Computed values

r2SCAN with HSE06 band edges predicts that zinc in an interstitial position (Zn_{i}) in triclinic ordered Hf0.5Zr0.5O2 (space group P-1, #2) (ordered phase of the alloy) (remark: a lower state may be missing; the host's gap may be too narrow) has a charge-state transition level (+2/0) referenced to the VBM of 4.15 eV and a charge-state transition level (+2/0) under the CBM of 1.23 eV. PBEsol with a finer k-mesh on r2SCAN+rVV10 geometries gives a shorted capacitor of tetragonal (P4mm) PbTiO3 (001) between SrO-ended SrRuO3(001) electrodes (17 cation planes thick, ending in TiO2, cubic perovskite SrRuO3 strained to fit the film, abrupt single-domain model, with Hf in place of all the outermost cations at its top interface, polarized away from the top interface) (remark: the same calculation in HSE06 missed its lab check; sensitive to spin; carriers spilled into the film in r2SCAN+rVV10, so barriers and fields reflect a pinned band edge, not the interface) an n-type SBH (polarization away from the interface) of 0.78 eV, a Schottky barrier for electrons ΦBn (P toward the contact) of -0.25 eV, a p-type SBH (polarization away from the interface) of 0.84 eV and a hole barrier height for polarization directed toward the interface of 1.88 eV. ωB97M-V/SMD//B3LYP-D4 with no outer waters gives aqueous [GaCl(OH)(H2O)4]⁺ (octahedral, singlet) an IAO charge on Ga of 1.20 e, a chlorine ligand partial charge from intrinsic atomic orbital analysis of -0.48 e, a ⟨q_IAO⟩ of the H₂O ligands of 0.21 e, a net IAO charge on coordinated hydroxide of -0.56 e and a max q_IAO(H) of 0.444 e. ωB97X-D3(BJ) predicts that gaseous TaF5(py)⁻ (doublet, anion of: pentafluoro(pyridine)tantalum) has a ZPVE of 2.698 eV. r2SCAN gives an In atom (neighbours O at 2.10, 2.12, 2.18, 2.20, 2.26 and 2.38 Å; nearest metal Ga at 2.95 Å; 4.54 Å from the defect) at an O vacancy holding one H (charge 0; as H on metal; the missing O was bonded to 3 Ga; nearest metals Ga at 1.7 Å, Ga at 1.8 Å, Ga at 2.2 Å, Ga at 3.4 Å and Ga at 3.5 Å) in non-crystalline In-Ga oxide of metal composition In:Ga = 1:5 (remark: a learned potential made the glass; it may ionize in a larger cell; this form is never the stable one in HSE06) a s contribution to the local spin moment in the PAW sphere of 0.003 electrons, a spin-up minus spin-down p occupancy of the atom's PAW sphere of 0.001 electrons and a d-orbital spin population in the atom's PAW sphere of 0.000 electrons. RPBE-D3//r2SCAN+rVV10 predicts that CH2F2 adsorbed on fluorinated monoclinic HfO2(-111), with 18.3 F per nm² (coverage 0.76 per nm², intact) (remark: not checked against measurements; the surface is metastable, as it has a lower form) has a binding energy to the surface (negative if bound) of -0.11 eV. r2SCAN+rVV10 predicts that wurtzite AlN alloyed with Gd at 16.7% of the cation sites ((0001) film, +3% biaxial strain, one Al40Gd8N48 SQS, single-domain) (remark: not checked against measurements) has an e33 of 2.15 C/m2, an e31 of -0.53 C/m2, an e15 of -0.19 C/m2 and an e31,f of -1.43 C/m2. rev-vdW-DF2 gives CHCCHCHC adsorbed on the Ni (111) facet a net Bader charge of the adsorbate of -0.94 e, a Δφ on adsorption at 0.85 nm² per adsorbate of -0.76 eV and a harmonic ν_max of the adsorbate of 3058 1/cm. r2SCAN predicts that an O atom (bonded to 2 In and 1 Zn; to 1 In, 1 Ga and 1 Zn without the defect; 2.95 Å from the defect) at an O vacancy holding two H (charge +2; as one H on metal and a hydroxyl; the missing O was bonded to 4 In; nearest metals In at 2.0 Å, In at 2.2 Å, In at 2.3 Å, In at 2.5 Å and Ga at 3.5 Å) in amorphous 3:1:2 indium-gallium-zinc oxide (remark: such values missed their lab check; a learned potential made the glass; includes a lasting rearrangement of the glass) has a C_Q(¹⁷O) of 3.00 MHz and an electric field gradient asymmetry parameter of 0.81. DD-RSH-CAM gives copper in an interstitial position (Cu_{i}) in zinc-blende Ge0.5Si0.5 (space group F-43m, #216) (remark: a lower state may be missing; a less sure level; may be too deep; less sure for a partly filled d or f shell; this method missed its lab check) a charge-state transition level (+1/0) referenced to the VBM of 0.88 eV and a donor ionization energy (+1/0) of 0.12 eV. B2GP-PLYP-D3(BJ)//ωB97X-D3(BJ) gives the gas-phase dissociative ionization e⁻ + MnOF2 → MnF2⁺ + O + 2 e⁻ (remark: not checked against measurements; spin-contaminated) a thermochemical threshold Eth(0 K) of 12.99 eV. spin-polarized r2SCAN+rVV10 on geometries relaxed without spin gives a wurtzite AlN (0001) film sandwiched between short-circuited RuO2-terminated SrRuO3(001) electrodes (8 cation planes thick, cubic perovskite SrRuO3 strained to fit the film, single domain) (remark: the same calculation in r2SCAN+rVV10 missed its lab check; an electrode reconstructed; an interface reacted; sensitive to spin; includes any change in the interface's bonding) a change in electron Schottky barrier height on polarization reversal (P away from minus toward the electrode) of 0.93 eV.